Computed values

1. trigonal TaMoCN(11-20) slab (P3m1), 5.9 Å slab: revPBE (remark: doubtful) density of states at the Fermi level 0.374 states/eV per atom
2. TiNb2CN2 (P-3m1): DFT (LDA) density of states within about 0.2 eV of the Fermi energy 0.431 states/eV per atom
3. cubic sodium bismuth selenide NaBiSe₂ (Fd-3m): MACE-MPA-0 (machine-learned potential) mean atomic volume 27.5 Å³ per atom
4. MnPtSe₃S, 2D sheet: DFT (r2SCAN) (remark: doubtful) ionization energy 5.91 eV
5. cubic silver copper iodide Ag₃CuI₄ (P-43m): PET-MAD-S 1.6 (machine-learned potential) formation energy per atom -0.39 eV/atom
6. chalcopyrite zinc silicon phosphide: HSE06@PBE computed Eg 2.05 eV [experimental value: band gap = 2.07 eV (chalcopyrite, pseudodirect)]
7. rhombohedral barium carbonate(11-20) slab (R3m), 10.8 Å slab: DFT (LDA) ionization energy 5.45 eV
8. monoclinic scandium indium nitride Sc₂InN₃ (C2/m): DFT-PBE computed maximum bandgap in the neighbourhood of the Fermi energy 1.091 eV, computed HOMO-LUMO gap 1.091 eV
9. orthorhombic ruthenium diselenide (Pnnm), iodine incorporated on the selenium sublattice (I_Se), 6.25% I-doped: optB88-vdW (remark: doubtful: the moment doesn't fit the electron count, so bands are partly filled on this k-mesh) total magnetic moment per cell 0.708 μ_B, maximum local spin moment 0.158 μ_B
10. rhombohedral manganese phosphorus triselenide (R-3), 2D sheet, 1L: DFT (LDA) (remark: not the ground state) total magnetic moment per atom 0.90 μB/atom
11. triclinic Na₄TaSb₃O₁₂ (P-1): DFT-PBE mean atomic volume 11.9 Å³ per atom
12. La2CrAlO6 (R-3), neutral Cr vacancy, 40-atom cell, from the pure elements: WC (remark: doubtful: it includes the strain energy of another functional's geometry) defect formation enthalpy ΔHf 5.73 eV
13. orthorhombic indium gallium aluminum phosphide In₂GaAlP₄ (Pmm2), neutral antisite indium on the gallium sublattice (In_Ga), 32-atom cell, μi = μi(pure element): MACE-MPA-0 (machine-learned potential) defect formation enthalpy ΔHf 0.39 eV
14. monoclinic HfSn₂S₅Se (Cm), 2D sheet, 2-layer: r²SCAN+D3(BJ) (remark: doubtful) ionization energy 6.66 eV
15. AlGa3P3As (Amm2): DFT (LDA) mean atomic volume 20.6 Å³ per atom
16. monoclinic HCrO₂ (Pm), neutral hydrogen self-interstitial (Hᵢ), 32 atoms per supercell: PBE+U total magnetic moment per cell 1 μ_B, maximum local spin moment 3.569 μ_B
17. monoclinic Al₃GaPAs₂Sb (Cm): GFN1-xTB (tight binding) mean atomic volume 22.9 Å³ per atom
18. tetragonal AgCoAl intermetallic (I4mm), (1 0 0)-oriented surface, 5.8 Å slab: DFT (r2SCAN) density of states within about 0.2 eV of the Fermi energy 0.903 states/eV per atom
19. CuPt-ordered In₀.₅Ga₀.₅Sb, zinc incorporated on the gallium sublattice (Zn_Ga), substituted fraction x = 1/7: PET-OMat-S (machine-learned potential) substitution energy 0.20 eV
20. C49 titanium disilicide (Cmcm): revPBE density of states within about 0.2 eV of the Fermi energy 0.255 states/eV per atom
21. zinc blende mercury selenide(1 1 0) slab (F-43m), 13.0 Å slab: hybrid DFT (HSE06) computed Eg (direct) 0.964 eV [experimental value: bulk HgSe (F-43m): band gap = 0.0 eV (zero-gap material)]
22. trigonal Ge₅Si₂C(11-20) slab (P3m1), 3.8 Å slab: PET-OMAD-S (machine-learned potential) surface energy σ 0.78 J m-2
23. monoclinic nickel tin antimonide Ni₃Sn₂Sb₂ (C2/m): DFT-PBEsol cell parameter a 12.09 Å, unit cell dimension b 4.019 Å, c 5.310 Å, D_calc 8.771 g/cm^3, average nearest-neighbor distance 2.575 Å, lattice angle β of the conventional cell 105.4 °
24. orthorhombic magnesium zinc telluride MgZn₂Te₃ (Pmm2), neutral zinc self-interstitial (Znᵢ), 24 atoms per supercell: DFT-PBE largest host-atom relaxation distance 0.178 Å